First-principles data

Sr$_{2}$CaO$_{3}$ [P$\bar{3}$m1, No. 164] / r2SCAN / ΔH$_{f}$ -3.0 eV per atom
double perovskite Ba$_{2}$NiMoO$_{6}$ [Fm$\bar{3}$m, No. 225] / r2SCAN+U / ΔH$_{f}$ -2.5 eV per atom
V$_{2}$MnSi$_{6}$ [C222, No. 21] / r2SCAN / ΔH$_{f}$ -0.4 eV per atom
AlSiCN [P3m1] / r2SCAN / ΔH$_{f}$ -0.5 eV per atom
CaAs$_{2}$P [P$\bar{1}$, No. 2] / r2SCAN / ΔH$_{f}$ -0.7 eV per atom
Ga$_{4}$SnO$_{8}$ [C2/m, No. 12] / r2SCAN / ΔH$_{f}$ -2.0 eV per atom
In$_{2}$Al$_{4}$O$_{9}$ [P$\bar{3}$c1, No. 165] / r2SCAN / ΔH$_{f}$ -2.7 eV per atom
Ba$_{3}$In$_{2}$O$_{5}$Cl$_{2}$ [I4/mmm, No. 139] / r2SCAN / ΔH$_{f}$ -2.5 eV per atom
tetragonal barium peroxide [I4/mmm, No. 139] / r2SCAN / ΔH$_{f}$ -2.1 eV per atom [measured: formation enthalpy -629.7 kJ/mol (298 K)]
Ti$_{3}$VC$_{4}$ [Cmmm, No. 65] / r2SCAN / ΔH$_{f}$ -0.9 eV per atom
rock-salt scandium monocarbide / r2SCAN / ΔH$_{f}$ -0.3 eV per atom
HfZr3 [P63/mmc] / r2SCAN / ΔH$_{f}$ 0.0 eV per atom